Q: What does HSE06 give for Sc2SbSe in P4/mmm, #123?
A: The heat of formation is -1.42 eV/atom.

Task: estimate the HSE06 result for In2Ga3BSb6 in Pmm2.
Answer: heat of formation -0.03 eV/atom

Task: estimate the PET-OMat-S (machine-learned potential) result for LiCuS in P-6m2, #187.
Answer: C44 0.79 GPa and Poisson's ratio (Voigt–Reuss–Hill average) 0.431

Q: What does r2SCAN give for hexagonal Mg3BN3 (biaxially strained by +0.5% in the (11-20) plane)?
A: The strain energy E_s is 0.327 meV/atom and the avg. in-plane stress (+ = tension) is 0.997 GPa.